- Ta4Nb4CoRu (Cmmm): DFT-r2SCAN ΔE_f -0.15 eV atom⁻¹
- orthorhombic Ta2RuAl (No. 71): WC ΔE_f -0.31 eV atom⁻¹